Computed values

| Formula | Symmetry | Case | Theory | Remark | Result |
|---|---|---|---|---|---|
| AlNi2 | Cmc21, No. 36 | at a pressure of 2.5 GPa | r²SCAN | - | frequency of the lowest Γ-point optical mode (negative values denote imaginary frequencies) 80.53 cm⁻¹ |
| C2NbTa2W | Pm, No. 6 | - | GGA-PBEsol | - | longitudinal wave velocity of the polycrystalline aggregate 5.886 km s⁻¹; aggregate shear-wave velocity VS 3.311 km s⁻¹; Debye temperature from elastic wave velocities 462.9 K |
| Al2C2Sr | P-3m1, No. 164 | - | LDA | - | bulk elastic modulus 129 GPa |
| InNiRhZr | F-43m, No. 216 | - | GGA-PBEsol | - | calculated Eg 0.00 eV |
| Sc3GeSe2 | Immm | - | TM | - | DOS near EF (about ±0.2 eV) 0.326 states/eV per atom |
| In2Al2P3As | Amm2 | - | HISS | - | calculated Eg 2.28 eV |
| InSc2Zr | P4/mmm, No. 123 | - | r²SCAN | - | mean atomic volume 23.1 Å³/atom |
| Be2CdS2Se | Imm2, No. 44 | under uniaxial strain of +1.6% in the [100] direction, other dimensions fixed | GGA-PBEsol | - | calculated Eg 1.82 eV |
| ordered In1.5Ga0.5S2Te | Cm, No. 8 | - | LDA | doubtful: it includes the strain energy of another functional's geometry | E_mix (ref. Ga2S2Te and In2S2Te, both I41md) -0.439 meV atom⁻¹ |
| AuInO6Sc2 | P-1, No. 2 | - | r²SCAN | - | avg. distance from In to its 6 NNs 2.169 Å |
| As3SSc4 | Cmmm, No. 65 | under biaxial strain of -2% in the (001) plane | HSE06 | - | calculated Eg 0.00 eV |
| CuMo3Ti4 | Pmmm, No. 47 | - | GGA-PBEsol | - | DOS near EF (about ±0.2 eV) 1.074 states/eV per atom; Voigt–Reuss–Hill shear modulus 49.30 GPa; Young's modulus (Voigt–Reuss–Hill average) 135.1 GPa; isotropic Poisson ratio (VRH) 0.370; longitudinal wave velocity of the polycrystalline aggregate 5.636 km s⁻¹; aggregate shear-wave velocity VS 2.559 km s⁻¹ |